Calculated properties

DFT (PBEsol) gives ordered Sn₀.₂₅Ge₀.₇₅ (P3̄m1) (+1.6% biaxial strain in the (0001) plane) an ε⊥ (normal to the (0001) plane) of -0.642 %.